Crystal & Space group & Case & Theory & Remark & Result & measured \\
\hline
GeSiC2 & P-6m2 & +1% uniaxial strain along [0001], other dimensions held & PBEsol+D3(BJ)-ATM & - & hole effective mass (harmonic mean over directions) 0.499 m_e & - \\
MoSeTe & R3m & - & r2SCAN+rVV10 & - & hole effective mass (harmonic mean over directions) 0.982 m_e & - \\
chalcopyrite cadmium silicon arsenide & I4̄2d, tetragonal & - & DFT (r2SCAN) & - & hole effective mass (harmonic mean over directions) 0.158 m_e & - \\
Au₃NaSe₂ & P3̄m1, trigonal & - & DFT (PBE) & - & hole effective mass (harmonic mean over directions) 0.396 m_e; second-order elastic constant C11 20.84 GPa; second-order elastic constant C12 20.80 GPa; second-order elastic constant C13 10.83 GPa; second-order elastic constant C33 17.32 GPa & - \\
Nb₂O₉Sr₄ & P3̄m1, trigonal & - & DFT (PBE) & doubtful & hole effective mass (harmonic mean over directions) 1.923 m_e & - \\
ordered AlP₀.₃₇₅As₀.₆₂₅ & Cm, monoclinic & Cm order with 46% unlike pairs & DFT (r2SCAN) & - & hole effective mass (harmonic mean over directions) 0.295 m_e & - \\
NaCl-type thallium bromide & - & on the lattice of TlI & PBE+SOC & - & hole effective mass (harmonic mean over directions) 0.638 m_e & unstrained TlBr (cubic, Pm-3m): hole mass 0.7 m_e (polaron) \\
AgCl₂Rb & P3̄m1, trigonal & - & PW91 & - & hole effective mass (harmonic mean over directions) 1.610 m_e; second-order elastic constant C11 35.65 GPa; second-order elastic constant C12 22.76 GPa; second-order elastic constant C13 20.09 GPa; second-order elastic constant C33 52.87 GPa & - \\
ordered WS₁.₂₅Se₀.₇₅ & Pm, monoclinic & - & PBE+D3(BJ) & - & hole effective mass (harmonic mean over directions) 0.708 m_e & - \\
Li2CaGeO4 & I-42m & -1.5% biaxial strain in the (001) plane, other dimensions held & DFT (PBE) & doubtful & hole effective mass (harmonic mean over directions) 3.518 m_e & - \\
BiNaO₆Sn₂ & P4mm, tetragonal & - & DFT (PBEsol) & - & hole effective mass (harmonic mean over directions) 1.957 m_e & - \\
S₂Se₄Sn₃ & - & two-dimensional (2D) nanosheet & DFT (r2SCAN) & - & hole effective mass (harmonic mean over directions) 0.442 m_e & - \\